Computed values

the reactant complex of the gas-phase protolysis WOCl3F + HF → WOCl2F2 + HCl, singlet / ωB97M-V//ωB97X-D3(BJ) (remark: not checked against measurements) / 298 K enthalpy referenced to the isolated reactants -32.4 kJ/mol
pre-reaction complex of the gas-phase protolysis WO(NH2)Cl3 + NH3 → WO(NH2)2Cl2 + HCl, multiplicity: singlet / r²SCAN-D4//ωB97X-D3(BJ) (remark: not checked against measurements) / 298 K enthalpy referenced to the isolated reactants -95.4 kJ/mol